First-principles data

the β-Si₃N₄(0001) surface bearing 6.0 OH and 6.0 NH per nm², with 2.7 HCl per nm² adsorbed (in-plane supercell area: 1.50 nm2) was studied in r²SCAN+rVV10 (remark: a rebuilt layer, which a real surface needn't reach; from a provisional projection; the starting surface has a lower form), where its pre-modification mean ICOHP of the back bonds to N that survive, at surface Si that becomes bonded to 1 added Cl equals -8.11 eV and its final-state average ICOHP of the unbroken back bonds to N of surface Si atoms having 1 added Cl neighbors equals -8.18 eV.